First-principles data

formula; system; method; remark; result
low-density a-InGaZnO4 (ρ = 4.75 g/cm³); "O atom (bonded to 3 In; 2.98 Å from the defect) at an O vacancy holding one H (charge -1; as H on metal; the missing O was bonded to 3 In; nearest metals In at 2.0 Å, In at 2.6 Å, In at 2.9 Å, Zn at 3.1 Å and In at 3.6 Å)"; HSE06 on r2SCAN geometries; "such values missed their lab check; a learned potential made the glass; metals trap two of the electrons, and in HSE06 such forms are almost never as stable as charge +1"; quadrupole coupling C_Q of ¹⁷O 4.54 MHz
SiO2(101) (α-cristobalite, single SiOH: 4.9 nm⁻²); "O atom (in C9H17HfN2O3; bonded to O and C; accepting an H bond from O) of the adsorbed product of the step O-Hf(C5H5)(NMe2)2* + O3 → O-Hf(C5H5)(NMe2)(NMeCH2-OOOH)* (earlier: HfCp(NMe2)3 binds at O-H and loses NMe2 as HNMe2), 0.61 nm⁻² coverage"; PBEsol ΔSCF on r2SCAN+rVV10 geometries; "not checked against measurements; the product may have lower forms; less sure, as electrons probably drifted into a level that the hole pulls down"; core-level O 1s binding-energy shift (relative to O bonded to O in gaseous O3) -2.56 eV